DFT results

Ag5In4Sn [Cm] was studied in r2SCAN, where its density of states within about 0.2 eV of the Fermi level equals 0.315 states/eV per atom.
Within PBE, orthorhombic ordered W0.5Mo0.5 [Cmme, orthorhombic] ((010)-plane biaxial strain: +2%, cell clamped out of plane) is found to have a density of states within about 0.2 eV of the Fermi level of 0.573 states/eV per atom, a mean Fermi velocity of 6.931 10⁵ m/s, an energy relative to the unstrained cell of 24.35 meV/atom and a mean in-plane stress, positive in tension of 11.57 GPa.